Computed values

crystal	space group	system	method	result	expt.
rhombohedral As1 K1 Li2	#166	Se-on-As substitution, sublattice concentration 1/16	r2SCAN	a-axis lattice constant 4.421 Å; c-axis length 16.97 Å; mean dopant-site bond length (CN = 6) 2.623 Å; relative change in mean atomic volume 1.189 %	-
monoclinic ordered W₀.₅Mo₀.₅O₃	#6	-	r2SCAN+rVV10	a-axis lattice constant 3.832 Å; lattice parameter b 3.721 Å; c-axis length 7.078 Å; crystal density 6.366 g/cc; average distance from each atom to its closest neighbor 1.776 Å; conventional unit-cell parameter β 103.8 deg	-
monoclinic As5 Ga5 In1 P1	#6	-	r2SCAN	a-axis lattice constant 6.995 Å; lattice parameter b 4.035 Å; c-axis length 9.873 Å	-
Pb2Sn8Se5Te5	P1	-	r2SCAN	a-axis lattice constant 4.388 Å; lattice parameter b 9.059 Å; c-axis length 15.84 Å	-
stannite Cu₂CdSiTe₄	#121	-	r2SCAN	a-axis lattice constant 6.175 Å; c-axis length 11.77 Å	a = 6.12, c = 11.79 Å (tetragonal)
cubic Li3 Tl1	#225	Sn-on-Tl substitution, sublattice concentration 1/8	r2SCAN	a-axis lattice constant 6.630 Å	-
triclinic ordered In₀.₆₂₅Ga₀.₃₇₅P	#1	-	r2SCAN	a-axis lattice constant 4.049 Å; lattice parameter b 7.005 Å; c-axis length 14.11 Å	-
SrCa5S6	C2/m	Br substituting for S (site 2 of 2), 1 in 24	r2SCAN	a-axis lattice constant 7.055 Å; lattice parameter b 12.22 Å; c-axis length 7.058 Å; mean dopant-site bond length (CN = 6) 3.036 Å; relative change in mean atomic volume 0.222 %	-